compound	case	theory	remark	net reaction energy with reactants and products at infinite separation [eV]
amorphous HfO2 with 6.7 OH per nm²	reaction O-H* + HfCpCl3 → O-Hf(C5H5)Cl2* + HCl (HfCpCl3 = trichloro(cyclopentadienyl)hafnium) at a full inhibitor layer of acetylacetone (enol) (bound by Hacac + OH* → C5H7O2* + H2O; 3.3 per nm²), 1.19 nm² cell	optB88-vdW//r2SCAN+rVV10	not checked against measurements; a surface atom is drawn up, over an unknown barrier; one patch of a glass that a learned potential made	1.26